Q: What does DFT-PBEsol give for a Co_Pt center in PtPdCuSn (space group I-4m2, no. 119) (1-in-8 replacement)?
A: The density of states within about 0.4 eV of the Fermi energy is 0.379 states/eV per atom.

Task: estimate the GAM result for the (100) facet of Rb2NiH4 (space group I4/mmm, no. 139) (8.8 Å thick).
Answer: electron affinity 2.1 eV

Task: estimate the r²SCAN+rVV10 result for the (110) facet of NiTaO4 (space group I4_1md, no. 109) (4.6 Å thick) (remark: doubtful: it includes the strain energy of another functional's geometry).
Answer: surface energy γ 1.3 J/m²

Q: What does DFT-PBEsol give for the (101) surface of Sm2BiO2 (space group I4/mmm) (3.8 Å film)?
A: The net magnetic moment μ is 2.0 μ_B/atom.

Task: estimate the SevenNet-l3i5 (machine-learned potential) result for the (101) facet of HfO2 (space group P4_2/nmc, no. 137) (11.7 Å thick).
Answer: surface energy γ 1.1 J/m²

Q: What does DFT-PBEsol give for ScZr7 (space group Immm)?
A: The formation energy from the elements is 0.0 eV per atom.

Q: What does HSE12 give for the (100) facet of Cs2IrCl4Br2 (space group I4/mmm, no. 139) (14.8 Å thick) (remark: doubtful: this k-mesh is coarse for a metal)?
A: The electron affinity is 5.8 eV.

Task: estimate the DFT (LDA) result for the (100) facet of CoGaGe (space group P4/nmm, no. 129) (9.8 Å thick).
Answer: density of states within about 0.2 eV of the Fermi energy 0.525 states/eV per atom and maximum site-projected spin moment 0.001 μB

Task: estimate the DFT (LDA) result for a Ru_Bi center in Bi2O2Se (space group I4/mmm, no. 139) (with 10% ruthenium).
Answer: total spin moment per cell 1 μB and maximum site-projected spin moment 0.781 μB

Q: What does DFT-PBEsol give for the (100) facet of La6ZnGa5 (space group Immm, no. 71) (7.9 Å thick)?
A: The average nearest-neighbor distance is 3.155 angstrom, the z_max − z_min of the slab's atomic positions is 5.461 angstrom and the minimum atomic pair distance r_min is 3.107 angstrom.

Q: What does DFT-HSE06 give for HfZr4Zn3 (space group P4/mmm, no. 123) (remark: doubtful: it relaxed to a cell whose proportions differ from the given one's by over 8%)?
A: The density of states within about 0.4 eV of the Fermi energy is 0.579 states/eV per atom.

Q: What does SevenNet-0 (machine-learned potential) give for a neutral Sr-on-Zn antisite in SrMg2Zn2 (space group I4/mmm) (25-atom cell, from the pure elements)?
A: The defect formation energy is 1.8 eV.

Q: What does vdW-DF2 give for a V_Si^{×} center in LiTiIrSi (space group F-43m, no. 216) (supercell of 64 atoms)?
A: The total spin moment per cell is 1.998 μB and the maximum site-projected spin moment is 0.130 μB.

Q: What does DFT-PBEsol give for Ba2MoO4 (space group I4/mmm)?
A: The volume is 15 A^3/atom.

Task: estimate the rev-vdW-DF2 result for Mg2HgSe3 (space group Cc).
Answer: effective mass of electrons 0.14 m_0

Task: estimate the DFT-r2SCAN result for a Tl_K center in K2LiScCl6 (space group I4/m, no. 87) (1-in-10 replacement).
Answer: energy of substitution 2.1 eV